(01-13) GaSCl surface (P3m1) by r2SCAN+rVV10 => surface energy γ 0.35 J/m²
Ge3SiO8 (P-421m), (100) surface by r²SCAN => surface energy γ 1.18 J/m²
(100) barium orthotellurate surface (P-1) by r²SCAN => surface energy γ 0.94 J/m²
Ca2Ta2O6F (Fd-3m), (331) surface by GGA-PBEsol => surface energy γ 0.74 J/m²